First-principles data

Zr3Ir4 in R-3 was studied in r²SCAN, where its mean interband ε2 from 800 to 2500 nm equals 49.
Within r²SCAN, Ag2 Si2 Sm1 in I4/mmm is found to have a mean interband ε2 from 800 to 2500 nm of 26.
Li$_{2}$Sm$_{2}$Ge$_{3}$ in Cmcm was studied in r²SCAN, where its mean interband ε2 from 800 to 2500 nm equals 21.
BaMo6Te8 in R-3 was studied in r²SCAN+rVV10, where its mean interband ε2 from 800 to 2500 nm equals 6.9.
LaOs2B2 in Fddd was studied in r²SCAN, where its mean interband ε2 from 800 to 2500 nm equals 23.
Ti$_{3}$GaO in Cmcm was studied in r²SCAN, where its mean interband ε2 from 800 to 2500 nm equals 33.
YHfRh in Pnma was studied in r²SCAN, where its mean interband ε2 from 800 to 2500 nm equals 30.
Within r²SCAN+rVV10, Ca$_{3}$Bi$_{2}$Sb in P6$_{3}$/mcm is found to have a mean interband ε2 from 800 to 2500 nm of 0.16.